* hexagonal BaCu (space group P6₃/mmc): linear response in r²SCAN EPC constant λ calculated with r2SCAN 0.18
* rhombohedral HfTaC₂ (space group R3̄m): linear response in r²SCAN EPC constant λ calculated with r2SCAN 0.58
* orthorhombic ScTi₂N₂ (space group Immm): linear response in r²SCAN EPC constant λ calculated with r2SCAN 0.53
* tetragonal NiZnGa (space group P4₂/mmc): linear response in r²SCAN EPC constant λ calculated with r2SCAN 0.25
* testibiopalladite (PdSbTe): linear response in r²SCAN EPC constant λ calculated with r2SCAN 0.34
* AlB2-type vanadium diboride: linear response in r²SCAN EPC constant λ calculated with r2SCAN 0.32
* Pt7InGe2 (space group I4/mmm): linear response in r²SCAN EPC constant λ calculated with r2SCAN 0.35
* orthorhombic Pr₂Cu₂Ge₃ (space group Cmcm): linear response in r²SCAN EPC constant λ calculated with r2SCAN 0.25
* orthorhombic Ti₄CuO₂ (space group Cmcm): linear response in r²SCAN EPC constant λ calculated with r2SCAN 0.61
* monoclinic NiPd₂Sn₄ (space group C2/m): linear response in r²SCAN EPC constant λ calculated with r2SCAN 0.33
* CaTaN2 (space group R-3m): linear response in r²SCAN EPC constant λ calculated with r2SCAN 1.22
* TmZr2Sn (space group Cmcm): linear response in r²SCAN EPC constant λ calculated with r2SCAN 0.20
* orthorhombic La₂NiSi (space group Amm2): linear response in r²SCAN EPC constant λ calculated with r2SCAN 1.75